Simulation summary

crystal, case, functional, remark, number of electrons transferred from the defect to the electrode (Bader), charge state of the Mo atom by Bader charge partitioning [e]
Mo on Al's site in a stack of amorphous Al2O3 between Mo(110) electrodes, "2.3 Å from the electrode's outermost atomic layer at interface 1, bonded to 4 O, 8.9×10¹³ cm⁻²", hybrid DFT (HSE06), one site in one model; the defect moves or rebonds away from this site; includes another atom's leaving its site, 0.05, 1.59